Calculations on substitutional N on the O site in the TiN(001)/m-HfO2(010)/TiN(001) MIM stack, O-rich by 3.7 per nm² (2.1 Å from the outermost electrode layer at interface 1, site with 2 Hf + 1 Ti nearest neighbours, areal density 9.4×10¹³ cm⁻²) with r²SCAN (remark: one site in one model; not checked against measurements) yield a ΔEf at the gate-electrode Fermi level, N2 and O2 molecules as references of 3.37 eV.